## triclinic C8H6N2O2Se4 (P-1, No. 2)
HSE06+D3(BJ) results
computed band gap: 1.32 eV

## tetragonal NaBaCdSb (P4_2/mmc, No. 131)
r²SCAN+SOC results
remark: doubtful: it includes the strain energy of another functional's geometry
energy relative to the F-43m order: 103.7 meV/atom

## tetragonal ordered TaMn2Ge0.5Si0.5 (P4/mmm, No. 123)
LDA results
density of states within about 0.2 eV of the Fermi level: 0.949 states/eV per atom
largest spin moment on one atom: 0.000 μB

## orthorhombic TaMo6 (Fmmm, No. 69)
HSE06 results
computed band gap: 0.00 eV

## Au2CoGeS4 (Pmn21)
r²SCAN results
remark: not the ground state
computed band gap: 0.21 eV

## hexagonal UV2 (P6/mmm, No. 191)
PBEsol results
lattice constant a: 4.681 Å
lattice constant c: 2.489 Å
density: 11.95 g/cm³
mean distance to the nearest neighbour: 2.489 Å

## monoclinic ordered SnSe0.5Te0.5 (Cm, No. 8), uniaxial strain ε = -1% along [100]
rev-vdW-DF2 results
computed band gap: 0.35 eV

## rhombohedral La2CoAg (R-3m, No. 166)
PBEsol results
volume: 25.6 Å³ per atom

## tetragonal SnPtS4 (P-4m2, No. 115)
PET-OMat-S (machine-learned potential) results
shear modulus (Hill average): 27.83 GPa
Young's modulus (Hill average): 69.05 GPa
highest zone-centre vibration of the computed cell: 340.9 cm⁻¹
energy relative to the Imma order: 3.060 meV/atom
Poisson's ratio (Hill average): 0.240
longitudinal speed of sound in a polycrystal: 3.896 km/s

## tetragonal CuGa2AsS2 (I-4m2, No. 119)
r²SCANh results
computed smallest direct gap: 1.046 eV

## Pr2ZnSi (P4/mmm)
PBEsol+SOC results
computed band gap: 0.00 eV

## trigonal HfNbInC (P-3m1, No. 164)
PBEsol results
volume: 16.3 Å³ per atom

## Ti3Pb (I4/mmm)
LDA (VWN) results
density of states within about 0.2 eV of the Fermi level: 1.310 states/eV per atom
mean Fermi velocity: 2.220 10⁵ m/s

## trigonal SnPt2SSe5 (P3m1, No. 156)
HSE06+D3(BJ) results
density of states within about 0.2 eV of the Fermi level: 0.073 states/eV per atom

## Fe2Pt2CoNi2 (C2/m)
PBEsol results
net magnetic moment: 1.34 μB per atom

## tetragonal Nb2Rh2In (I4/mmm, No. 139)
HSE06 results
remark: doubtful: it relaxed to a cell whose proportions differ from the given one's by over 8%
formation energy: -0.52 eV per atom